With harmonic transition-state theory on r2SCAN+rVV10//rev-vdW-DF2, we obtain for *Al(C2H5)2 → *Al(C2H5) + *C2H5 on the Al-terminated (110) facet of Al3Ti (remark: the same calculation in rev-vdW-DF2 missed its lab check on barriers; no saddle, as the path falls straight to the products) a log10 of the forward rate constant in s⁻¹ (200 °C) of 12.5, a log10 of the forward rate constant in s⁻¹ (300 °C) of 12.5, a log10 of the forward rate constant in s⁻¹ (400 °C) of 12.4 and a log10 of the backward rate constant in s⁻¹ (300 °C, per site at unit coverages) of 12.4.

With RPBE ΔSCF on r2SCAN+rVV10 geometries, we obtain for a B atom (in BF2; bonded to 2 F, and to Si of the surface) of reacted BF3 (split into BF2 (on Si) and F (on Si)) on bare NiSi(010), in the setting Pnma, whose b is the shortest axis (coverage 0.89 per nm²) (remark: not checked against measurements; the thin slab distorts; the surface is metastable, as it has a lower form; other products may be lower) a core-level B 1s binding-energy shift (relative to B bonded to 3 F in gaseous BF3, after adding the adsorbate-free surface's work function) of -6.41 eV.

With PBE0-D3(BJ)//ωB97X-D3(BJ), we obtain for the gas-phase dissociation SiMe3(OEt) → SiMe2(OEt) + CH3 (remark: not checked against measurements) a bond dissociation energy at 0 K of 3.83 eV.

Calculations on SO2 adsorbed on Si(111)-(1×1)-H with monolayer H termination of the top Si atoms (adsorbed as the whole molecule, 0.87 per square nanometre) with rev-vdW-DF2//r2SCAN+rVV10 (remark: not checked against measurements) yield an adsorption energy (negative if bound) of -0.18 eV.

Calculations on the reaction Mo(NMe2)4 → C8H23MoN4* + H* (by C-H scission; Mo(NMe2)4 = tetrakis(dimethylamido)molybdenum) at a full inhibitor layer of (dimethylamino)trimethylsilane (bound by SiMe3(NMe2) → SiC5H14N* + ½ H2; 2.0 per nm²) on bare W(110) (1.48 nm² cell, gas at 10 Pa) with transition-state theory on r2SCAN+rVV10 (remark: not checked against measurements; an unconfirmed saddle; with estimated vibrations) yield a Arrhenius activation energy of the reaction from the adsorbed state (250 °C) of 1.29 eV, a log10 of the prefactor of the reaction from the adsorbed state in s⁻¹ (250 °C) of 8.6, a log10 of the rate constant of the reaction from the adsorbed state in s⁻¹ (250 °C) of -3.8 and a log10 of the reaction probability per collision (250 °C) of -17.8.

Calculations on an O atom (bonded to 1 In, 1 Ga and 1 Zn at 1.82 to 2.16 Å) in amorphous In-Ga-Zn oxide (In:Ga:Zn = 1:3:2) (defect-free, quenched sample 3) with HSE06 on r2SCAN geometries (remark: such values missed their lab check; a learned potential made the glass) yield a quadrupole coupling C_Q of ¹⁷O of 5.00 MHz.

Calculations on Al-site B neighboring a N vacancy (B(Al)–V(N)) in AlN (lowest formation energy configuration for each q) with DFT-r2SCAN (remark: not checked against measurements) yield a relaxation volume (charge +1, Fermi level at the valence band top) of -8.2 Å³, a relaxation volume (charge +1, Fermi level at the conduction band bottom) of -1.5 Å³, a slope of the formation energy with tensile biaxial strain in the (001) plane (charge +1, Fermi level at the valence band top) of 212 meV/%, a slope of the formation energy with tensile strain under uniaxial stress along [100] (charge +1, Fermi level at the valence band top, minimum over orientations) of 35 meV/% and a slope of the formation energy with tensile strain under uniaxial stress along [100] (charge +1, Fermi level at the valence band top, maximum over orientations) of 158 meV/%.

With r2SCAN ΔSCF on r2SCAN+rVV10 geometries, we obtain for a C atom (bonded to 2 H, C and S) of intact adsorbed EtSH on clean (110) surface of NiAl (adsorbate coverage of 1.08 per nm²) (remark: its lab check passed, but had no case like this) a core-level C 1s binding energy (from the Fermi level, calibrated to one measured line) of 285.36 eV.